According to r2SCAN meta-GGA, Mg2Pd3Zn3 (Pmmm) (remark: metallic, and in good metals electrons carry most of the heat) has a K/G of 3.39, a longitudinal sound velocity of 4.44 km/s, a speed of sound (transverse waves) of 2.04 km/s, a Debye velocity of 2.30 km/s, a Debye temperature of 278 K and a minimum lattice thermal conductivity of 0.78 W/m-K.